Simulation summary

Calculations on the SmRu2Ge2 (001) surface (space group I4/mmm) (terminated by Ge over 2 Ru) with r2SCAN meta-GGA yield a work function of 5.0 eV. With r2SCAN meta-GGA, we obtain for the (010) surface of La4Au3Ge (space group Pmm2) (ending in La2AuGe over La2Au2) a work function of 2.9 eV. Calculations on the (100) surface of Pd3B (space group Pnma) (ending in Pd over B) with r2SCAN meta-GGA yield a work function of 4.9 eV. With r2SCAN meta-GGA, we obtain for the (10-1) surface of Bi6RuO12 (space group P-1) (ending in Bi over O and BiO) a work function of 4.5 eV. With r2SCAN meta-GGA, we obtain for the (101) surface of Ba2TaO4 (space group I4/mmm) (ending in Ba over O) a work function of 2.2 eV. Calculations on the La2Pt3CuSi4 (100) surface (space group P-4m2) (terminated by LaPtCuSi2 over LaPt2Si2) with r2SCAN meta-GGA yield a work function of 4.0 eV. With r2SCAN meta-GGA, we obtain for the Sc2Al (0001) surface (space group P6_3/mmc) (terminated by half a plane of Sc over ScAl) a work function of 3.0 eV. With r2SCAN meta-GGA, we obtain for the RuRhZnSn (100) surface (space group F-43m) (terminated by half a plane of RuRh over ZnSn) a work function of 4.0 eV. Calculations on the (0001) surface of Tm6FeSb2 (space group P-62m) (ending in Tm3Fe over Tm3Sb2) with r2SCAN+rVV10 yield a work function of 3.1 eV. Calculations on the (001) surface of BaFeNiAs2 (space group I-4m2) (ending in half a plane of Ba over As) with r2SCAN meta-GGA yield a work function of 1.2 eV. Calculations on the (001) surface of Zr5Sb3 (space group Pnma) (ending in half a plane of Sb over Sb) with r2SCAN meta-GGA yield a work function of 4.1 eV. Calculations on the (101) surface of Y4SnTe3 (space group I4/mmm) (ending in YTe over YTe and YSn) with r2SCAN+rVV10 yield a work function of 2.8 eV. With r2SCAN meta-GGA, we obtain for the Y5Rh2In4 (100) surface (space group Pbam) (terminated by Y over In, Rh, Y, Rh, In, Y, In and Y) a work function of 3.4 eV. With r2SCAN meta-GGA, we obtain for the (110) surface of CaGa4 (space group C2/m) (ending in half a plane of Ca over Ga) a work function of 3.3 eV. With r2SCAN meta-GGA, we obtain for the La3YAl8 (0001) surface (space group P3m1) (terminated by La over 3 Al) a work function of 1.8 eV. Calculations on the Ca3GaO (100) surface (space group Pm-3m) (terminated by Ca2O over CaGa) with r2SCAN meta-GGA yield a work function of 2.4 eV. Calculations on the (100) surface of AlCr2Se4 (space group Fd-3m) (ending in Cr2Se4 over Al) with r2SCAN meta-GGA yield a work function of 5.0 eV. Calculations on the L12-ordered CuAu3 (110) surface (terminated by half a plane of Au over CuAu) with r2SCAN meta-GGA yield a work function of 4.9 eV. With r2SCAN meta-GGA, we obtain for the ScPdGa (100) surface (space group Pnma) (terminated by Ga over Pd) a work function of 4.5 eV. With r2SCAN meta-GGA, we obtain for the FeB-type ZrGe (001) surface (terminated by Zr over Ge) a work function of 3.8 eV. With r2SCAN meta-GGA, we obtain for the cubic Laves phase ScCo2 (100) surface (terminated by half a plane of Sc over 2 Co) a work function of 3.5 eV. With r2SCAN meta-GGA, we obtain for the (10-10) surface of FeMoN2 (space group P63/mmc) (ending in N over FeMo) a work function of 4.9 eV. With r2SCAN meta-GGA, we obtain for the La2MgNi2 (100) surface (space group P4/mbm) (terminated by Mg over Ni) a work function of 3.3 eV. Experimentally, Bi (rhombohedral, R-3m) has a work function of 4.4 eV (photoelectric). With r2SCAN+rVV10, we obtain for the alpha-Bi (10-11) surface (terminated by Bi over Bi) a work function of 4.4 eV.